Simulation summary

Q: What does r²SCAN give for NiRh2InB [P4/mmm]?
A: The shear modulus is 89.1 GPa, the Young's modulus is 233 GPa, the Poisson ratio is 0.31, the density is 9.87 g/cm³, the hydrostatic bulk modulus is 204 GPa and the universal anisotropy index is 0.47.